{"formula": "uncovered InP(110)", "case": "band of the symmetric C-H stretch of CH3 bonded to N (one mode per cell) at the reacting site after the step SiMe3(NMe2) → SiMe3* + NMe2*, 1.5 nm² supercell", "xc": "PBEsol", "remark": "not checked against measurements; the product may have lower forms; rough, from few k-points", "in-plane IR intensity per cell (x + y) [km/mol]": 420}
{"formula": "(NH₂ + H)/AlN(10-10) at a coverage of one NH₂ on each surface Al and one H on each surface N", "case": "reaction N-H* + Ti(OiPr)4 → N-Ti(OiPr)3* + iPrOH (first ligand exchange), 0.93 nm² surface cell", "xc": "r2SCAN+rVV10", "outward dipole of the supercell after the reaction and removal of any gaseous by-product, minus that of the pre-reaction surface [e Å]": -0.19}
{"formula": "TiC", "sg": "Fm-3m, cubic", "case": "one Ar atom captured by the Ti monovacancy, V_Ti-trapped Ar, 5 Ti/9 C coordination, host C relaxed away from lattice sites, V_Ti formation counted, referenced to Ar(g) and pure Ti", "xc": "r2SCAN+rVV10 on rescaled r2SCAN geometries", "remark": "not checked against measurements", "E_sol (no ZPE) [eV]": 11.20, "solution energy E_sol with r²SCAN ZPE [eV]": 11.25}
{"formula": "OH-terminated amorphous SiO₂ (4.1 OH nm⁻²)", "case": "band of the rock of CH2 bonded to C and N (mixed with the rock of CH3 bonded to C; rock of CH3 bonded to N; the higher in wavenumber of 2 such; one mode per cell) at the reacting site before the step O-H* + (O)2Hf(NEtMe)2* → (O)3Hf(NEtMe)* + HNEtMe (earlier: Hf(NEtMe)4 binds at O-H and loses NEtMe as HNEtMe, then the grafted group loses NEtMe as HNEtMe to another O-H), 1.5 nm² supercell", "xc": "rev-vdW-DF2", "remark": "such values missed their lab check in r2SCAN+rVV10; one small patch, and a learned potential made the glass", "band position (harmonic approximation) [cm-1]": 1133}
{"formula": "RuF₅* → RuF₄* + F* on Ru(0001) precovered with 11.8 H/nm²", "case": "1.02 nm² surface supercell", "xc": "rev-vdW-DF2", "d(Ru–F) at the transition state for the bond being cleaved [angstrom]": 2.57, "transition-state imaginary-mode wavenumber with immobile slab atoms, sign dropped [cm-1]": 86, "total net Bader charge of the adsorbed species in the TS geometry [e]": -1.46, "ΔE_ZPE‡ for the forward reaction [eV]": -0.04}
{"formula": "ZrCp(NMe2)3 adsorbed on bare monoclinic HfO2(001)", "case": "coverage 0.95 per nm², intact", "xc": "rev-vdW-DF2//r2SCAN+rVV10", "remark": "not checked against measurements; partly dissociated, with a bond stretched by over 18%; the surface is metastable, as it has a lower form; a bond of the surface opens", "adsorption energy, negative when adsorption is favourable [eV]": -3.45}
{"formula": "Ti substituting for Al at the coincidence interface of RuAl(110) with N-terminated TiN(111)", "case": "one solute atom per 1.64 nm², matched at 13:21 surface cells, rotated by 11.3°, TiN strained by 1.7% and -1.2%", "xc": "r2SCAN", "remark": "this method missed its lab check; an idealized interface, with no sites tried inside the TiN; the host has moments that may be an artifact; may not be fully relaxed", "change in ideal work of separation per segregant atom, Rice-Wang thermodynamic model, segregant on the RuAl fracture surface (negative if embrittling) [eV]": 0.75, "ΔW_sep (solute on the RuAl fracture surface) [J/m^2]": 0.07}
{"formula": "the reaction Ni(iPr-dad)2(g) + 1/2 [AlCl3]2(g) + 3/2 H2(g) → NiAl(s) + 2 iPr-dad(g) + 3 HCl(g)", "case": "iPr-dad: 1,4-diisopropyl-1,4-diazabutadiene", "xc": "rev-vdW-DF2", "remark": "this method missed its lab check, putting depositions too far uphill", "reaction energy without zero-point or thermal corrections [eV]": 3.15, "ΔG at 200 °C with each gas at 1 bar [eV]": 1.27, "ΔG at 300 °C with each gas at 1 bar [eV]": 0.90, "ΔG at 400 °C with each gas at 1 bar [eV]": 0.53}
{"formula": "aqueous oxalic acid attack on the Zn-O bond joining Zn(OH)(H₂O)₂ and OZn(OH)(H₂O)₂ in a cluster model of an In/Ga/Zn/Sn oxide like IGZO or ITO", "case": "plus 3 explicit H2O, etchant conc. 1 M, route beginning with attachment of the incoming group to the metal", "xc": "B3LYP-D4/C-PCM", "remark": "this method missed its lab check; the metal has fewer neighbors than in many solids, so may react far more easily than its film; the metal may hold too few waters; ωB97M-V's barriers on metals are below measured ones; forms with a further bridge, which can be much lower, were left out", "Gibbs free energy increase at 25 °C between the two points that define the ωB97M-V barrier [kJ mol⁻¹]": 26.4}
{"formula": "4H-SiC", "sg": "P63mc", "case": "Mg on Si's site next to N on C's site, 4H polytype, charge 0, spin 1/2, on the hexagonal site of C and the quasi-cubic site of Si, about C1 symmetry, nucleus: C with 4 Si at 1.88 to 1.90 Å, 2.88 Å from the atom with the most spin, the lower in isotropic coupling's size of 2 such", "xc": "HSE06", "carbon-13 contact hyperfine coupling [MHz]": 12.7, "dipolar part of the ¹³C hyperfine interaction, (A∥ − A_iso)/2 [MHz]": 6.59, "net spin within the atom's Voronoi cell [electrons]": 0.059, "integrated s spin density inside the atomic PAW sphere [electrons]": 0.003, "local p-channel spin population (PAW-sphere projection) [electrons]": 0.035}
{"formula": "Si0.5Ge0.5(100)-(2×1), with one H on each dimer atom", "case": "etch step (*Ge)(*Si)(*SiH)Ge(OH) + H2O(g) → (*Si)(*SiH)Ge(OH)2 + *GeH (H2O breaking the Ge-Ge back bond), at the Ge that starts bonded to O at 1.81, Si at 2.40, Si at 2.47 and Ge at 2.45 Å, whose 2.45 Å bond breaks, 1.22 nm² cell", "xc": "r2SCAN+rVV10", "remark": "one random arrangement of the alloy", "difference in outward supercell dipole between the transition state and the starting surface (TS minus surface) [e Å]": 0.18, "Hirshfeld partial charge on the reacting oxygen in the transition state [e]": -0.20, "Hirshfeld partial charge on the reacting hydrogen in the transition state [e]": 0.03, "Δμ⊥ per cell (initial surface → adsorbed products, outward positive) [e Å]": 0.03}
{"formula": "α-PdCl2(110)", "case": "reaction Pd* + 2 Cl* + 2 H2O(g) → Pd vacancy + Pd(OH)2(g) + 2 HCl(g) at a top Pd atom (originally bonded to 4 Cl), 1.55 nm² cell", "xc": "r2SCAN+rVV10", "remark": "this method missed its lab check on which materials etch", "energy of the overall reaction per atom removed [eV]": 7.01}
{"formula": "a 4-atom Zn cluster on Mo(110), with half a layer of O in threefold hollows (2×1)", "case": "unreacted with the surface", "xc": "r2SCAN+rVV10", "remark": "this method missed its lab check; a larger cell may hold a lower, longer shape; rests on an intact structure that is metastable against reacting with the surface; the flat form isn't level", "heaped or upright minus flat-lying energy difference [eV]": 0.18}
{"formula": "zincite (ZnO)", "case": "complex formed by gallium substituting for zinc and sodium substituting for zinc, charge 0, C1 symmetry, local vibrational mode: the highest of 3 found about its light atoms, mostly of atoms other than the defect's Na", "xc": "r2SCAN", "remark": "its lab check passed, but had no case like this; the defect has a further local mode, which wasn't calculated", "harmonic wavenumber ν̃ [cm-1]": 672, "harmonic wavenumber after ¹⁶O → ¹⁸O isotopic substitution of one oxygen atom 2.21 Å from the defect's sodium [cm-1]": 643}
{"formula": "fluorinated α-Al₂O₃(0001) with 15.3 F/nm²", "case": "ligand transfer F* + B(CH3)3 → CH3* + BF(CH3)2, which hands CH3 to a top Al atom (originally bonded to 3 O and 3 F), surface unit cell of 1.37 nm²", "xc": "ωB97M-V//r2SCAN+rVV10", "remark": "r2SCAN+rVV10 missed its lab check on barriers; a surface atom is also pulled from its site", "barrier height measured from the adsorbed state [eV]": 2.86, "ETS relative to the separated reactants [eV]": 2.53, "reverse reaction barrier with the products still adsorbed [eV]": 0.63}
{"formula": "clean Si0.75Ge0.25(001)-2×1, strained to the lattice of Si (−1.0%)", "case": "reaction Sn (adatom) + Si (top layer) → Sn (top layer) + Si (adatom) (an adatom's exchange into the top layer), 2.36 nm² cell", "xc": "transition-state theory on rev-vdW-DF2//r2SCAN+rVV10", "remark": "not checked against measurements; a spin crossing wasn't calculated; its electronic state is in doubt; one random arrangement of the alloy; this method's largest rise lies between other states", "log10 of the rate constant in s⁻¹ at 400 °C": 3.0, "log10 of the rate constant in s⁻¹ at 600 °C": 5.3, "log10 of the rate constant in s⁻¹ at 800 °C": 6.7, "log10 of the rate constant in s⁻¹ at 1000 °C": 7.6}
{"formula": "zinc-blende AlAs", "sg": "F-43m", "case": "C on As's site next to O on As's site, charge 0, atom: O with 3 Al at 1.92 to 1.93 Å, part of the defect", "xc": "PBEsol ΔSCF on r2SCAN geometries", "remark": "such values missed their lab check; one k-point can split like atoms by about 0.3 eV", "O 1s core-level shift with respect to O_As in the +1 charge state [eV]": -0.26}
{"formula": "beta-Si₃N₄", "case": "complex formed by carbon substituting for nitrogen and a nitrogen vacancy, 3-fold Si-coordinated N site (mean distance 1.73 Å) and 3-fold Si-coordinated N site (mean distance 1.74 Å), total magnetic moment 1 μB for q = -1 and 0 μB for q = -2, metastable configuration for q = -2", "xc": "DD-r2SCAN", "remark": "the pair isn't bound at some charges; such values missed their lab check", "relaxation energy in charge state -1, from the equilibrium geometry of charge state -2 [eV]": 1.20, "HR factor, q = -1, starting at the q = -2 geometry": 29, "effective phonon energy ħΩ in charge state -1, along the -1/-2 configuration coordinate [meV]": 37, "relaxation energy in charge state -2, from the equilibrium geometry of charge state -1 [eV]": 1.17, "HR factor, q = -2, starting at the q = -1 geometry": 25, "effective phonon energy ħΩ in charge state -2, along the -1/-2 configuration coordinate [meV]": 41}
{"formula": "protolytic ligand exchange Ir(Me-amd)(CO)₂ + HCOOH → Ir(HCOO)(CO)₂ + HMe-amd in the gas phase", "case": "HMe-amd: N,N'-dimethylacetamidine, Me-amd: N,N'-dimethylacetamidinate", "xc": "r2SCAN-D4//ωB97X-D3(BJ)", "remark": "the same calculation in ωB97M-V missed its lab check on transition metals' reaction enthalpies", "reaction enthalpy ΔHr (298 K) [kJ mol⁻¹]": 30.5}
{"formula": "initially clean Si(100)-p(2×2) with buckled dimers after adsorption of 5.1 I atoms per nm²", "case": "removal of one surface atom as SiI2(g), surface unit cell of 1.18 nm²", "xc": "r2SCAN+rVV10", "remark": "not checked against measurements; an upper bound", "ΔE_removal at the most favorable site found, with any ligands drawn from the surface [eV]": 5.45}
{"formula": "SiFI adsorbed on Si-terminated HfSi(210) (axes b < c < a)", "xc": "rev-vdW-DF2", "shortest Si(adsorbate)–Si(surface) bond length [angstrom]": 2.44, "shortest Si–Hf bond length between adsorbate and surface [angstrom]": 2.57, "shortest I–Hf bond length between adsorbate and surface [angstrom]": 2.96, "length of the F–Si bond in the adsorbed state [angstrom]": 1.63, "length of the Si–I bond in the adsorbed state [angstrom]": 2.68}
{"formula": "pristine (-111) facet of m-ZrO₂", "case": "C atom (bonded to 3 H and Al) of intact adsorbed AlMe2Cl, adsorbate coverage of 0.75 per nm²", "xc": "HSE06 ΔSCF on r2SCAN+rVV10 geometries", "remark": "its lab check passed, but had no case like this", "C 1s binding energy (referenced to the vacuum level of the adsorbate-free surface, calibrated to one measured line) [eV]": 288.35}
{"formula": "In-Zn-O in the amorphous phase (In:Zn at. ratio 1:1)", "case": "O atom (neighbours Zn at 2.10 Å (which has 4 O), In at 2.19 Å (5 O), Zn at 2.21 Å (5 O), In at 2.30 Å (6 O); 2.35 Å from the defect) at an O vacancy (charge +2; the missing O was bonded to 2 In and 2 Zn; nearest metals Zn at 2.1 Å, In at 2.3 Å, Zn at 2.5 Å, In at 3.0 Å and In at 3.6 Å), smeared by 1 eV, energy axis anchored to the peak position measured for ZnO", "xc": "r2SCAN with half a core hole", "remark": "such values missed their lab check; a learned potential made the glass; includes a lasting rearrangement of the glass", "oxygen K-edge XAS onset (0.25 Mb cross-section threshold) [eV]": 530.85, "O K-edge XAS centroid (528–548 eV) [eV]": 537.84, "E_peak (O K-edge XAS, peak 1 of 2) [eV]": 533.0, "photon energy of O K-edge absorption peak 2 of 2 [eV]": 539.1}
{"formula": "silicon vacancy close to the Si(001)/Al₂O₃ interface", "case": "0.2 Å into the Si from interface 1, the upper (001) face of Si against Al2O3, at a site bonded to 2 O + 2 Si", "xc": "HISS", "remark": "one site in one model; one charge is only metastable; includes a wider rearrangement of the stack; the carrier is trapped on other atoms nearby; its rebonding leaves an atom further out short of a bond; not converged with the cell's size; the same calculation in HSE06 missed its lab check", "E(-1/-2) − EV, with EV of Si [eV]": 1.78}